Computed values

Within LDA on r2SCAN+rVV10 geometries, a free-standing (-111) film of 6 cation layers cut from monoclinic (P21/c) HfO2 (with 2 H2O taken up on each face per 44 Å² cell) (remark: not checked against measurements) is found to have an energy relative to the bulk monoclinic (P21/c) phase and free H2O at 0 K of 25.3 meV per cation.